Calculated properties

baddeleyite (zirconium oxide), Hg_Zr defect, charge -1, spin 1/2, about C1 symmetry, nucleus: Zr with 7 O at 2.06 to 2.29 Å, 2.11 Å from the atom with the most spin by DD-PBE0 on HSE06 geometries (remark: this charge is never the stable one) -> ⁹¹Zr quadrupole coupling constant CQ -24.3 MHz, N↑ − N↓ in the atom's Voronoi cell -0.004 electrons